freestanding (010)-oriented ZrO$_{2}$ thin film 6 cation layers thick, cut from the ferroelectric orthorhombic Pca2_1 phase, top and bottom surfaces each with 2 NH replacing oxygen per 27 Å² cell, polar direction c by one-shot HSE06 on r2SCAN+rVV10 orbitals and geometries (remark: not checked against measurements; sensitive to the arrangement of H; the k-mesh can miss a band edge) → electron affinity (from the bulk band edge, mean of both faces) 1.33 eV